compound  space group  functional  result
Ac₂O₂(O₂)  #12  r²SCAN shifted to the HSE06 gap  direct-transition absorption onset at α = 1 × 10⁴ cm⁻¹ 5.34 eV; calculated excess of the optical onset over the energy gap 0.32 eV; direct-transition absorption onset at α = 10 × 10⁴ cm⁻¹ 6.07 eV; coefficient of direct absorption for 589 nm light 0.00 per μm; ideal solar cell efficiency for a 0.5 μm thick absorber with direct absorption only 0.0 %
Cu3O3F  P-1  r2SCAN meta-GGA  electron DOS effective mass 2.9 m0; effective density of states in the conduction band at 300 K 1.2e+20 cm⁻³; CB1–CB2 separation within the CBM spin channel 0.03 eV; hole mass 2.4 m0; density-of-states mass md* for holes 4.0 m0; 300 K effective density of valence-band states NV 2e+20 cm⁻³